First-principles data

[HSE] Ti2SiGeO8 (space group Immm): calculated bandgap energy = 2.80 eV
[GGA-PBE] BeZnSe2 (space group I-42d), (110) surface, 5.8 Å thick film: conduction band minimum below the vacuum level = 3.80 eV